1. MoAlO2 (R-3m), at 8 GPa: mBEEF volume per atom 10.5 Å^3/atom
2. cesium hexaiodotellurate (Fm-3m, #225): hybrid DFT (HSE06) bulk modulus K 8 GPa
3. LuCuSn2 (P4/nmm): DFT-PBEsol (remark: doubtful) density of states N(E) averaged over approximately E_F ± 0.2 eV 0.361 states/eV per atom
4. Al6Cu3Ag (P3m1, #156): DFT (r2SCAN) formation energy -0.12 eV per atom
5. Cu4Ni3Co (R3m, #160): MACE-MPA-0 (machine-learned potential) volume per atom 11.4 Å^3/atom
6. TaCs2SBr5 (I4mm, #107): hybrid DFT (HSE06) (remark: doubtful) m_h* (harmonic average over directions) 1.718 m_0
7. Co2Ir (P-3m1, #164), (0001) plane strained biaxially by +1.6%: r2SCAN+rVV10 total magnetic moment per atom 0.00 Bohr magnetons per atom
8. TiHfP (P-62m, #189), ε_[11-20] = -1%, uniaxial: DFT (r2SCAN) volume per atom 15.9 Å^3/atom
9. CdAg4Sc5 (P4/mmm, #123): DFT (r2SCAN) volume per atom 20.3 Å^3/atom
10. NiIn4Ag (P4/mmm), +1% biaxial strain in the (001) plane: DFT (LDA) density of states N(E) averaged over approximately E_F ± 0.2 eV 0.416 states/eV per atom
11. Sc4ZrLi5 (P4/mmm): r2SCAN+D3(BJ) volume per atom 20.2 Å^3/atom
12. K2SI3Br3 (Fmm2): DFT-PBEsol (remark: doubtful) m_h* (harmonic average over directions) 0.696 m_0
13. Al3AgMn2 (P4/mmm, #123): PET-OMat-S (machine-learned potential) stiffness matrix element C44 62.55 GPa, ν_H 0.276, longitudinal sound velocity v_l (polycrystalline) 5.921 km s⁻¹, transverse acoustic velocity v_T in polycrystalline form 3.294 km s⁻¹, Debye temperature from elastic wave velocities 449.9 K
14. RuNbLiSi (F-43m, #216): DFT (r2SCAN) (remark: without LO-TO splitting) top zone-centre optical mode 474 1/cm
15. Ir3Ge (Pm-3m): DFT-PBEsol volume per atom 14.2 Å^3/atom
16. ordered Rb0.5K0.5CO (Cmcm, #63), ε_[010] = +1.5%, uniaxial: hybrid DFT (HSE06) calculated band gap E_g 3.37 eV
17. Pd2Ni2Fe7Re3 (P4mm, #99): hybrid DFT (HSE06) calculated band gap E_g 0.00 eV
18. FeCrV2 (Fm-3m, #225), [110], [001] shear strain component = +4.5%: DFT (r2SCAN) mean nearest-neighbor separation 2.427 angstrom, smallest first-neighbour distance of vanadium 2.425 angstrom, maximum distance from V to its first-shell neighbors 2.537 angstrom
19. Ir7Cr (Fm-3m, #225), (111) plane strained biaxially by +3%: hybrid DFT (HSE06) total magnetic moment per atom 0.21 Bohr magnetons per atom
20. ordered In0.6Ga0.4As (C2, #5): SevenNet-l3i5 (machine-learned potential) bulk modulus K 52 GPa
21. Cu4Al3 (I4/mmm, #139): MS-B86bl formation energy -0.20 eV per atom
22. Al2Pt5U (I4/mmm, #139): MACE-MPA-0 (machine-learned potential) stiffness matrix element C44 44.51 GPa, ν_H 0.403, longitudinal sound velocity v_l (polycrystalline) 3.894 km s⁻¹, transverse acoustic velocity v_T in polycrystalline form 1.573 km s⁻¹, Debye temperature from elastic wave velocities 209.8 K
23. ZrTaBSn (P3m1, #156): PET-MAD-S 1.6 (machine-learned potential) (remark: without LO-TO splitting) top zone-centre optical mode 660 1/cm
24. InKRbSb (P-6m2, #187): DFT (r2SCAN) density ρ 3.813 g/cc, mean nearest-neighbor separation 3.494 angstrom, cell parameter a 5.668 angstrom, lattice parameter c 11.31 angstrom, average In-site bond length (3 nearest neighbors) 3.272 angstrom
25. Sn3Pd7 (C2/m, #12), (001) plane strained biaxially by +3%: DFT-PBEsol density of states N(E) averaged over approximately E_F ± 0.2 eV 0.443 states/eV per atom, E(ε) − E(0) 17.18 meV/atom, average in-plane normal stress (+ tensile, − compressive) 4.685 GPa
26. CaBaNH (P6_3mc, #186), ε_[0001] = +2.4%, uniaxial: hybrid DFT (HSE06) volume per atom 19.6 Å^3/atom
27. Ta2Sr3O3S4 (P6_3, #173): optB86b-vdW density of states N(E) averaged over approximately E_F ± 0.4 eV 0.282 states/eV per atom
28. NiPt2Mn3Fe2 (Pmm2, #25), (001) plane strained biaxially by +3%: DFT (r2SCAN) density of states N(E) averaged over approximately E_F ± 0.2 eV 0.911 states/eV per atom, degree of spin polarisation around E_F -38.37 %, maximum atom-resolved spin moment 3.501 μB
29. Al5GaInSb7 (R3m, #160): DD-r2SCANH calculated band gap E_g 1.09 eV
30. NpNi2Ge2 (P4/mmm), +1% uniaxial strain along [001]: DFT-PBEsol density of states N(E) averaged over approximately E_F ± 0.4 eV 1.796 states/eV per atom, maximum atom-resolved spin moment 3.564 μB
31. Cu2AlGaSe4 (I-4): DFT-PBEsol m_h* (harmonic average over directions) 0.209 m_0, optical transition energy (median) 4.009 eV
32. GeSb4Se7 (P-3m1, #164), under an applied pressure of 2 GPa: r2SCAN+rVV10 volume per atom 25.1 Å^3/atom